1. CoNiB₂ (space group Amm2): SevenNet-l3i5 (machine-learned potential) cell volume per atom 8 Å^3/atom